When a shorted capacitor of polar (Pca21) Hf0.5Zr0.5O2 (111) between Ru(0001) electrodes (6 cation planes thick, ordered alloy, hcp Ru strained to fit the film, abrupt single-domain model, polarization counted from cubic fluorite, with Mg in place of all the outermost cations and 1 O removed for each outermost cation at its top interface, polarized away from the top interface, planes counted from the interface that the polarization points away from) is calculated with r²SCAN+rVV10 (remark: not checked against measurements), the out-of-plane polar cation-anion offset in cation plane 2 is 0.12 Å, the out-of-plane polar cation-anion offset in cation plane 3 is 0.14 Å, the out-of-plane polar cation-anion offset in cation plane 4 is 0.14 Å, the out-of-plane polar cation-anion offset in cation plane 5 is 0.14 Å and the out-of-plane polar cation-anion offset in cation plane 6 is 0.18 Å.

When a shorted capacitor of polar (Pca21) Hf0.5Zr0.5O2 (001) between Mo(110) electrodes (8 cation planes thick, ordered alloy, bcc Mo strained to fit the film, abrupt single-domain model, polarization counted from cubic fluorite, with Sr in place of all the outermost cations and 1 O removed for each outermost cation at its top interface, polarized away from the top interface, planes counted from the interface that the polarization points away from) is calculated with r²SCAN+rVV10 (remark: not checked against measurements), the out-of-plane polar cation-anion offset in cation plane 2 is 0.68 Å, the out-of-plane polar cation-anion offset in cation plane 3 is 0.25 Å, the out-of-plane polar cation-anion offset in cation plane 4 is 0.26 Å, the out-of-plane polar cation-anion offset in cation plane 5 is 0.26 Å, the out-of-plane polar cation-anion offset in cation plane 6 is 0.26 Å and the out-of-plane polar cation-anion offset in cation plane 7 is 0.25 Å.

When the short-circuited TiN(111)/Pca2_1-ZrO2(001)/TiN(111) heterostructure with each electrode terminated by its Ti plane (8 cation planes thick, rock-salt TiN strained to fit the film, abrupt single-domain model, polarization counted from cubic fluorite, with 1/2 N added for each outermost cation at its top interface, polarized away from the top interface, planes counted from the interface that the polarization points away from) is calculated with r²SCAN+rVV10 (remark: not checked against measurements), the out-of-plane polar cation-anion offset in cation plane 2 is 0.22 Å, the out-of-plane polar cation-anion offset in cation plane 3 is 0.24 Å, the out-of-plane polar cation-anion offset in cation plane 4 is 0.25 Å, the out-of-plane polar cation-anion offset in cation plane 5 is 0.25 Å, the out-of-plane polar cation-anion offset in cation plane 6 is 0.24 Å and the out-of-plane polar cation-anion offset in cation plane 7 is 0.23 Å.

We ran r²SCAN+rVV10 on the short-circuited TiN(111)/Pca2_1-HfO2(001)/TiN(111) heterostructure with each electrode terminated by its Ti plane (8 cation planes thick, rock-salt TiN strained to fit the film, abrupt single-domain model, polarization counted from cubic fluorite, polarized from bottom to top, with one O moved from the film's outermost layer into the electrode at the bottom interface, one per 79 Å², neutral cell, planes counted from the interface that the polarization points away from) (remark: not checked against measurements; an electrode reconstructed; the defect may be spread over several sites) and found that its out-of-plane polar cation-anion offset in cation plane 2 is 0.27 Å, its out-of-plane polar cation-anion offset in cation plane 3 is 0.28 Å, its out-of-plane polar cation-anion offset in cation plane 4 is 0.29 Å, its out-of-plane polar cation-anion offset in cation plane 5 is 0.29 Å, its out-of-plane polar cation-anion offset in cation plane 6 is 0.29 Å and its out-of-plane polar cation-anion offset in cation plane 7 is 0.29 Å.

We ran r²SCAN+rVV10 on a w-Al0.67Sc0.33N(0001) capacitor (Mo(110) electrodes, shorted, V = 0) (8 cation planes thick, ordered alloy with zigzag chains of the rarer cation, bcc Mo strained to fit the film, abrupt single-domain model, with 1 N removed and 1 O added for each outermost cation at its top interface, polarized away from the top interface, planes counted from the interface that the polarization points away from) (remark: not checked against measurements) and found that its out-of-plane polar cation-anion offset in cation plane 2 is 0.53 Å, its out-of-plane polar cation-anion offset in cation plane 3 is 0.53 Å, its out-of-plane polar cation-anion offset in cation plane 4 is 0.52 Å, its out-of-plane polar cation-anion offset in cation plane 5 is 0.52 Å, its out-of-plane polar cation-anion offset in cation plane 6 is 0.52 Å and its out-of-plane polar cation-anion offset in cation plane 7 is 0.52 Å.

We ran r²SCAN+rVV10 on a shorted capacitor of polar (Pca21) Hf0.5Zr0.5O2 (001) between Ti-ended TiN(111) electrodes (8 cation planes thick, ordered alloy, rock-salt TiN strained to fit the film, single domain, polarization counted from cubic fluorite, with Al in place of all the outermost cations and 1/2 O removed for each outermost cation at its top interface, polarized away from the top interface, planes counted from the interface that the polarization points away from) (remark: not checked against measurements; the film became distorted at an interface) and found that its out-of-plane polar cation-anion offset in cation plane 2 is 0.26 Å, its out-of-plane polar cation-anion offset in cation plane 3 is 0.22 Å, its out-of-plane polar cation-anion offset in cation plane 4 is 0.24 Å, its out-of-plane polar cation-anion offset in cation plane 5 is 0.23 Å, its out-of-plane polar cation-anion offset in cation plane 6 is 0.23 Å and its out-of-plane polar cation-anion offset in cation plane 7 is 0.16 Å.